Calculated properties

Within PBEsol+DMFT, Ti6Nb3Fe2Co [Cmmm] is found to have a largest paramagnetic-state d-shell local moment at long times of 0.315 μB, a largest unscreened (instantaneous) d-shell local moment of 1.754 μB and a quasiparticle mass enhancement 1/Z of 1.274.
Within PBEsol+DMFT, a neutral Ca_Mn center in MnCaSrO4 [I4mm, No. 107] (28-atom cell) is found to have a largest paramagnetic-state d-shell local moment at long times of 2.887 μB and a largest unscreened (instantaneous) d-shell local moment of 3.109 μB.
Within PBEsol+DMFT, Mn2CrC(1 1 0) surface [Cmcm, No. 63] (5.1 Å film) is found to have a largest paramagnetic-state d-shell local moment at long times of 3.498 μB and a largest unscreened (instantaneous) d-shell local moment of 3.670 μB.
Ga2PtRh2IrMn2 [P-4m2, No. 115] was studied in PBEsol+DMFT, where its largest paramagnetic-state d-shell local moment at long times equals 3.871 μB and its largest unscreened (instantaneous) d-shell local moment equals 3.987 μB.
Within PBEsol+DMFT, a neutral O vacancy (3-fold site) in LiMnPO4 [Cmcm] (28-atom cell) (remark: not the ground state) is found to have a largest paramagnetic-state d-shell local moment at long times of 4.869 μB and a largest unscreened (instantaneous) d-shell local moment of 4.882 μB.
Within PBEsol+DMFT, a (100)-oriented film of Fe2CaSiP (about 8 Å thick) is found to have a largest paramagnetic-state d-shell local moment at long times of 1.480 μB, a largest unscreened (instantaneous) d-shell local moment of 2.065 μB and a quasiparticle mass enhancement 1/Z of 2.846.
A neutral In_Se center (next to 2 Cr and 2 In) in In2CrSe4 [Imma, No. 74] (28-atom cell) was studied in PBEsol+DMFT, where its largest paramagnetic-state d-shell local moment at long times equals 4.118 μB and its largest unscreened (instantaneous) d-shell local moment equals 4.227 μB.
Within PBEsol+DMFT, NiFeCaSi2(1 0 0) surface [I-4m2, No. 119] (5.8 Å film) is found to have a largest paramagnetic-state d-shell local moment at long times of 1.562 μB, a largest unscreened (instantaneous) d-shell local moment of 2.113 μB and a quasiparticle mass enhancement 1/Z of 3.309.